When MgSO4 (orthorhombic, Cmcm) is measured, the density is 2.96 g/cm³. When MgSO4 (phase not stated) is measured, the cohesive energy is 4.6779 eV per atom (298.15 K, atomisation enthalpy at 298 K). MgSO4 (I-4) was studied in DFT (PBE), where its crystallographic density Dx equals 1.86 g/cm^3 and its crystal binding energy relative to isolated atoms equals 4.75 eV/atom.
Within DFT (r2SCAN), V2MoSi6 (C222) is found to have a crystallographic density Dx of 5.28 g/cm^3, a signed distance to the hull of all other phases (positive above) of 12 meV atom⁻¹, a crystal binding energy relative to isolated atoms of 5.23 eV/atom and a density of states at the Fermi level of 0.46 per eV per atom.
Within DFT (PBE), Sc2Ti5B6N4 (R-3m) is found to have a crystallographic density Dx of 4.67 g/cm^3, a signed distance to the hull of all other phases (positive above) of 15 meV atom⁻¹, a crystal binding energy relative to isolated atoms of 6.89 eV/atom and a density of states at the Fermi level of 0.20 per eV per atom.
In experiments on NiS (phase not stated), the density is 5500 kg/m³ and the cohesive energy is 189 kcal/mol. Within DFT (r2SCAN), nickel sulphide (NiS) (P4_2/mmc) is found to have a crystallographic density Dx of 4.82 g/cm^3, a crystal binding energy relative to isolated atoms of 4.25 eV/atom and a density of states at the Fermi level of 0.11 per eV per atom.
Within DFT (r2SCAN), BaAuGe3 (I4mm) is found to have a crystallographic density Dx of 8.06 g/cm^3, a crystal binding energy relative to isolated atoms of 3.89 eV/atom and a density of states at the Fermi level of 0.23 per eV per atom.
scheelite RbRuO4 was studied in DFT (r2SCAN), where its crystallographic density Dx equals 3.71 g/cm^3, its signed distance to the hull of all other phases (positive above) equals -15 meV atom⁻¹ and its crystal binding energy relative to isolated atoms equals 4.29 eV/atom.
KEuTi2O6 (P4/mmm) was studied in DFT (r2SCAN), where its crystallographic density Dx equals 5.43 g/cm^3, its signed distance to the hull of all other phases (positive above) equals 4 meV atom⁻¹, its crystal binding energy relative to isolated atoms equals 6.09 eV/atom and its density of states at the Fermi level equals 0.35 per eV per atom.
Bi3O3ClF2 (Aem2) was studied in DFT (PBE), where its crystallographic density Dx equals 7.93 g/cm^3, its signed distance to the hull of all other phases (positive above) equals 8 meV atom⁻¹ and its crystal binding energy relative to isolated atoms equals 3.91 eV/atom.
IrTcF8 (C2/c) was studied in DFT (r2SCAN), where its crystallographic density Dx equals 5.70 g/cm^3 and its crystal binding energy relative to isolated atoms equals 3.97 eV/atom.
Within DFT (r2SCAN), Sr2CrRuO5 (I4mm) is found to have a crystallographic density Dx of 5.74 g/cm^3, a signed distance to the hull of all other phases (positive above) of 214 meV atom⁻¹, a crystal binding energy relative to isolated atoms of 5.30 eV/atom and a density of states at the Fermi level of 0.07 per eV per atom.
Within DFT (r2SCAN), nickel monohydride (NiH) (Pm-3m) is found to have a crystallographic density Dx of 7.01 g/cm^3, a signed distance to the hull of all other phases (positive above) of 57 meV atom⁻¹, a crystal binding energy relative to isolated atoms of 3.45 eV/atom and a density of states at the Fermi level of 0.46 per eV per atom.
CsPbScO4 (P2_1/m) was studied in r²SCAN+rVV10, where its crystallographic density Dx equals 5.76 g/cm^3, its signed distance to the hull of all other phases (positive above) equals 35 meV atom⁻¹ and its crystal binding energy relative to isolated atoms equals 4.99 eV/atom.
Na2HgGa (F-43m) was studied in DFT (r2SCAN), where its crystallographic density Dx equals 6.09 g/cm^3, its signed distance to the hull of all other phases (positive above) equals 66 meV atom⁻¹, its crystal binding energy relative to isolated atoms equals 1.52 eV/atom and its density of states at the Fermi level equals 0.33 per eV per atom.
Within DFT (r2SCAN), EuAu3 (P63/mmc) is found to have a crystallographic density Dx of 13.82 g/cm^3, a signed distance to the hull of all other phases (positive above) of 25 meV atom⁻¹, a crystal binding energy relative to isolated atoms of 3.77 eV/atom and a density of states at the Fermi level of 0.55 per eV per atom.
MgRh2O6 (P4_2/mnm) was studied in DFT (r2SCAN), where its crystallographic density Dx equals 5.79 g/cm^3, its crystal binding energy relative to isolated atoms equals 4.49 eV/atom and its density of states at the Fermi level equals 0.352 per eV per atom.
K2LiBi (P6/mmm) was studied in DFT (r2SCAN), where its crystallographic density Dx equals 2.61 g/cm^3, its signed distance to the hull of all other phases (positive above) equals 101 meV atom⁻¹ and its crystal binding energy relative to isolated atoms equals 1.85 eV/atom.
Within DFT (r2SCAN), TiMn2Si6 (C222) is found to have a crystallographic density Dx of 4.91 g/cm^3 and a crystal binding energy relative to isolated atoms of 4.60 eV/atom.
Experimentally, TlSbS2 (weissbergite, P-1) has a density of 5.79 g/cm³. Within r²SCAN+rVV10, thallium antimony disulfide (TlSbS2) (C2/c) is found to have a crystallographic density Dx of 5.97 g/cm^3, a signed distance to the hull of all other phases (positive above) of 21 meV atom⁻¹ and a crystal binding energy relative to isolated atoms of 3.22 eV/atom.
Within DFT (r2SCAN), Cr2VF6 (P2_1/c) is found to have a crystallographic density Dx of 3.94 g/cm^3, a signed distance to the hull of all other phases (positive above) of 62 meV atom⁻¹ and a crystal binding energy relative to isolated atoms of 4.67 eV/atom.
Re3Os (Pm-3m) was studied in DFT (PBE), where its crystallographic density Dx equals 20.99 g/cm^3, its crystal binding energy relative to isolated atoms equals 7.94 eV/atom and its density of states at the Fermi level equals 0.89 per eV per atom.
Within r²SCAN+rVV10, Rb4BiSnI3 (R3m) is found to have a crystallographic density Dx of 4.33 g/cm^3, a signed distance to the hull of all other phases (positive above) of 40 meV atom⁻¹ and a crystal binding energy relative to isolated atoms of 2.74 eV/atom.
CsCl-type lithium auride was studied in DFT (PBE), where its crystallographic density Dx equals 11.09 g/cm^3, its crystal binding energy relative to isolated atoms equals 2.87 eV/atom and its density of states at the Fermi level equals 0.24 per eV per atom.
Within DFT (PBE), rubidium hexafluorotantalate(V) (RbTaF6) (F-43m) is found to have a crystallographic density Dx of 3.34 g/cm^3, a signed distance to the hull of all other phases (positive above) of 46 meV atom⁻¹ and a crystal binding energy relative to isolated atoms of 5.22 eV/atom.
Zn2MnPI3 (Pmm2) was studied in DFT (r2SCAN), where its crystallographic density Dx equals 4.60 g/cm^3, its signed distance to the hull of all other phases (positive above) equals 64 meV atom⁻¹ and its crystal binding energy relative to isolated atoms equals 2.46 eV/atom.